{"formula": "La3CoIn3Sn2", "sg": "P-62m", "xc": "r2SCAN", "In 5s orbital occupancy per atom": 1.1, "barycentre of the filled part of the In 5s band referenced to the Fermi energy [eV]": -5.70, "In 5p orbital occupancy per atom": 2.0, "barycentre of the filled part of the In 5p band referenced to the Fermi energy [eV]": -2.73, "Sn 5s orbital occupancy per atom": 1.3, "barycentre of the filled part of the Sn 5s band referenced to the Fermi energy [eV]": -7.45}
{"formula": "Cs3ICl2", "sg": "P-3m1", "xc": "r2SCAN+rVV10", "Cs 5p orbital occupancy per atom": 6.0, "band center ε_5p − E_VBM of occupied Cs states [eV]": -6.86, "I 5p orbital occupancy per atom": 5.7, "band center ε_5p − E_VBM of occupied I states [eV]": -0.32, "Cl 3p orbital occupancy per atom": 5.8, "band center ε_3p − E_VBM of occupied Cl states [eV]": -1.30}
{"formula": "Sr5Ge3", "sg": "I4/mcm", "xc": "r2SCAN", "Ge 4s orbital occupancy per atom": 1.7, "barycentre of the filled part of the Ge 4s band referenced to the Fermi energy [eV]": -7.46, "Ge 4p orbital occupancy per atom": 4.1, "barycentre of the filled part of the Ge 4p band referenced to the Fermi energy [eV]": -1.22}
{"formula": "Mg3Ag2Zn", "sg": "P4/mmm", "xc": "r2SCAN", "Ag 4d orbital occupancy per atom": 9.9, "barycentre of the filled part of the Ag 4d band referenced to the Fermi energy [eV]": -5.47, "Zn 3d orbital occupancy per atom": 10, "barycentre of the filled part of the Zn 3d band referenced to the Fermi energy [eV]": -7.69}
{"formula": "HfZrMnRu", "sg": "P4mm", "xc": "r2SCAN", "Ru 4d orbital occupancy per atom": 7.4, "barycentre of the filled part of the Ru 4d band referenced to the Fermi energy [eV]": -2.71}
{"formula": "Rh5Zn4In", "sg": "P4/mmm", "xc": "r2SCAN", "In 5p orbital occupancy per atom": 2.1, "barycentre of the filled part of the In 5p band referenced to the Fermi energy [eV]": -4.00}
{"formula": "La2ONAt", "sg": "C2/m", "xc": "r2SCAN+rVV10", "N 2p orbital occupancy per atom": 3.9, "band center ε_2p − E_VBM of occupied N states [eV]": -0.79, "At 6p orbital occupancy per atom": 5.3, "band center ε_6p − E_VBM of occupied At states [eV]": -2.65}
{"formula": "Ti8V2Ir", "sg": "C2/m", "xc": "r2SCAN", "Ti 3d orbital occupancy per atom": 3.0, "barycentre of the filled part of the Ti 3d band referenced to the Fermi energy [eV]": -1.39, "V 3d orbital occupancy per atom": 3.9, "barycentre of the filled part of the V 3d band referenced to the Fermi energy [eV]": -1.39, "Ir 5d orbital occupancy per atom": 8.0, "barycentre of the filled part of the Ir 5d band referenced to the Fermi energy [eV]": -3.58}
{"formula": "RbCdRhBr6", "sg": "P312", "xc": "r2SCAN+rVV10", "Br 4p orbital occupancy per atom": 5.4, "band center ε_4p − E_VBM of occupied Br states [eV]": -1.99}
{"formula": "Nb3TeI7", "sg": "P6_3mc", "xc": "r2SCAN+rVV10", "I 5p orbital occupancy per atom": 5.1, "band center ε_5p − E_VBM of occupied I states [eV]": -2.91}
{"formula": "Ca8Ir2Ga", "sg": "C2/m", "xc": "r2SCAN", "Ir 5d orbital occupancy per atom": 8.9, "barycentre of the filled part of the Ir 5d band referenced to the Fermi energy [eV]": -1.98, "Ga 4s orbital occupancy per atom": 1.7, "barycentre of the filled part of the Ga 4s band referenced to the Fermi energy [eV]": -5.66, "Ga 4p orbital occupancy per atom": 3.4, "barycentre of the filled part of the Ga 4p band referenced to the Fermi energy [eV]": -1.12}
{"formula": "V2MoFe", "sg": "P4/mmm", "xc": "r2SCAN", "V 3d orbital occupancy per atom": 3.9, "barycentre of the filled part of the V 3d band referenced to the Fermi energy [eV]": -2.00, "Mo 4d orbital occupancy per atom": 5.5, "barycentre of the filled part of the Mo 4d band referenced to the Fermi energy [eV]": -2.46, "Fe 3d orbital occupancy per atom": 6.7, "barycentre of the filled part of the Fe 3d band referenced to the Fermi energy [eV]": -2.77}
{"formula": "CaFe5Si3", "sg": "Cmcm", "xc": "r2SCAN", "Fe 3d orbital occupancy per atom": 6.8, "barycentre of the filled part of the Fe 3d band referenced to the Fermi energy [eV]": -2.80, "Si 3p orbital occupancy per atom": 3.3, "barycentre of the filled part of the Si 3p band referenced to the Fermi energy [eV]": -3.64}
{"formula": "In2Se3", "sg": "P-3m1", "xc": "r2SCAN+rVV10", "In 5s orbital occupancy per atom": 1.0, "band center ε_5s − E_VBM of occupied In states [eV]": -5.52, "In 5p orbital occupancy per atom": 1.6, "Se 4p orbital occupancy per atom": 4.5, "band center ε_4p − E_VBM of occupied Se states [eV]": -2.03}
{"formula": "ZnPtRh2O6", "sg": "Cmmm", "xc": "r2SCAN", "Zn 3d orbital occupancy per atom": 9.9, "barycentre of the filled part of the Zn 3d band referenced to the Fermi energy [eV]": -5.66, "Pt 5d orbital occupancy per atom": 8.0, "barycentre of the filled part of the Pt 5d band referenced to the Fermi energy [eV]": -3.36, "Rh 4d orbital occupancy per atom": 7.1, "barycentre of the filled part of the Rh 4d band referenced to the Fermi energy [eV]": -2.80}
{"formula": "VSF3", "sg": "P2_1/c", "xc": "r2SCAN+U", "V 3d orbital occupancy per atom": 3.0, "band center ε_3d − E_VBM of occupied V states [eV]": -2.24, "S 3p orbital occupancy per atom": 3.8, "band center ε_3p − E_VBM of occupied S states [eV]": -3.13, "F 2p orbital occupancy per atom": 5.6, "band center ε_2p − E_VBM of occupied F states [eV]": -4.72}
{"formula": "Na2(SH)(SeH)", "sg": "Pmc2_1", "xc": "r2SCAN", "H 1s orbital occupancy per atom": 0.7, "band center ε_1s − E_VBM of occupied H states [eV]": -4.75, "Se 4p orbital occupancy per atom": 4.9, "band center ε_4p − E_VBM of occupied Se states [eV]": -1.18, "S 3p orbital occupancy per atom": 5.0, "band center ε_3p − E_VBM of occupied S states [eV]": -1.51}
{"formula": "C6H2N3O7Tl", "sg": "P2_1/c", "xc": "r2SCAN+rVV10", "O 2p orbital occupancy per atom": 4.4, "band center ε_2p − E_VBM of occupied O states [eV]": -3.51, "N 2p orbital occupancy per atom": 1.9, "band center ε_2p − E_VBM of occupied N states [eV]": -7.83, "H 1s orbital occupancy per atom": 0.6, "band center ε_1s − E_VBM of occupied H states [eV]": -5.98}
{"formula": "HgH4TeO6", "sg": "Pna2_1", "xc": "r2SCAN+rVV10", "Te 5p orbital occupancy per atom": 1.3, "band center ε_5p − E_VBM of occupied Te states [eV]": -5.76, "O 2p orbital occupancy per atom": 5.0, "band center ε_2p − E_VBM of occupied O states [eV]": -2.74}
{"formula": "Tl2InNpBr8", "sg": "P2/m", "xc": "r2SCAN+U", "Np 6d orbital occupancy per atom": 1.6, "Np 5f orbital occupancy per atom": 4.2, "band center ε_5f − E_VBM of occupied Np states [eV]": -0.43, "Br 4p orbital occupancy per atom": 5.3, "band center ε_4p − E_VBM of occupied Br states [eV]": -2.28}
{"formula": "C18H6Mg3O12", "sg": "R-3", "xc": "r2SCAN+rVV10", "H 1s orbital occupancy per atom": 0.7, "band center ε_1s − E_VBM of occupied H states [eV]": -5.18, "C 2p orbital occupancy per atom": 2.5, "band center ε_2p − E_VBM of occupied C states [eV]": -4.61, "O 2p orbital occupancy per atom": 4.9, "band center ε_2p − E_VBM of occupied O states [eV]": -3.02}
{"formula": "Na3Gd(PO4)2", "sg": "P-1", "xc": "r2SCAN", "O 2p orbital occupancy per atom": 5.0, "band center ε_2p − E_VBM of occupied O states [eV]": -2.48}
{"formula": "Pd2AuSb", "sg": "Fm-3m", "xc": "r2SCAN", "Pd 4d orbital occupancy per atom": 9.4, "barycentre of the filled part of the Pd 4d band referenced to the Fermi energy [eV]": -2.98, "Au 5d orbital occupancy per atom": 9.7, "barycentre of the filled part of the Au 5d band referenced to the Fermi energy [eV]": -4.41, "Sb 5s orbital occupancy per atom": 1.7, "barycentre of the filled part of the Sb 5s band referenced to the Fermi energy [eV]": -9.70}
{"formula": "Pd12CuSn3", "sg": "P4/mmm", "xc": "r2SCAN", "Pd 4d orbital occupancy per atom": 9.4, "barycentre of the filled part of the Pd 4d band referenced to the Fermi energy [eV]": -2.69, "Cu 3d orbital occupancy per atom": 9.8, "barycentre of the filled part of the Cu 3d band referenced to the Fermi energy [eV]": -2.01, "Sn 5s orbital occupancy per atom": 1.4, "barycentre of the filled part of the Sn 5s band referenced to the Fermi energy [eV]": -7.71}